DFT results

amorphous SiO₂ surface with an OH density of 4.1 nm⁻², reaction O-H* + Ru(PhEt)(Et-chd) → O-Ru(PhEt)(Et-chd·H)* (Ru(PhEt)(Et-chd) = (1-ethyl-1,4-cyclohexadiene)(ethylbenzene)ruthenium) at a full inhibitor layer of acetic acid (bound by AcOH + OH* → C2H3O2* + H2O; 3.4 per nm²), less one molecule per cell,, 1.45 nm² cell, gas at 10 Pa
functional: transition-state theory on optB88-vdW//r²SCAN+rVV10
remark: not checked against measurements; a spectator ligand has slipped on or left its metal; an unconfirmed saddle; crowded by its periodic images; one patch of a glass that a learned potential made; the product can fall back, so it assumes a further step that takes 1 s; the slab has a lower form; with estimated vibrations
log10 of the site-normalized net reaction rate in s⁻¹ at 150 °C, with competing channels neglected: -13.3
log10 of the site-normalized net reaction rate in s⁻¹ at 250 °C, with competing channels neglected: -13.9
log10 of the site-normalized net reaction rate in s⁻¹ at 350 °C, with competing channels neglected: -14.3